low-density amorphous InGaZnO4 (5.24 g/cm³), O atom (bonded to 1 In, 1 Ga and 1 Zn at 1.82 to 2.11 Å) (the lower in coupling of 2 such), quenched sample no. 1, free of defects / r2SCAN meta-GGA (remark: such values missed their lab check; a learned potential made the glass) / quadrupole coupling C_Q of ¹⁷O 4.59 MHz / field-gradient asymmetry η 0.11